Si dangling-bond center (•Si≡N3) with its Si replaced by Sb near the interface between SiO₂ and the underlying Si₃N₄, d_int = 6.8 Å (in a-Si₃N₄, from interface #1) by TASK (remark: one site in one model; one charge is only metastable; the glass itself may hold the carrier; the same calculation in HSE06 missed its lab check) -> (+1/0) charge transition level above the a-Si₃N₄ VBM -0.32 eV